With r²SCAN ΔSCF, we obtain for an O atom (bonded to 1 Ti at 1.99 Å and 2 Hf at 2.00 to 2.21 Å; 3.2 Å from the defect's centre; 1.9 Å into the monoclinic HfO2(001) from the electrode's outer plane) at C on O's site (1.5 Å outside the electrode's outer plane) in a stack of monoclinic HfO2(001) between Ti3AlC(001) electrodes (remark: atoms' shifts narrowly missed their lab check; one small model of the interface; atoms move off their sites; the stack's own moments are left out) an O 1s BE shift vs. the same atom without the defect of -0.32 eV.
Calculations on an O atom (bonded to C and Ru; O-C 1.27 Å, O-Ru 2.05 Å) of intact adsorbed Ru(acac)3 on clean Ru(0001) (surface coverage 0.63 nm⁻²) with r²SCAN ΔSCF on r²SCAN+rVV10 geometries (remark: not checked against measurements; partly dissociated, with a bond stretched by over 18%; a charge-transfer final state, so the main line may lie higher) yield an EB(O 1s) + Φ(adsorbate-free surface) − EB(O 1s of O bonded to 2 H in gas-phase H2O) of -3.48 eV and a final-state (FS) term of the O 1s CLS (ref. O bound to 2 H in H2O gas, adsorbate-free surface WF added) of -4.98 eV.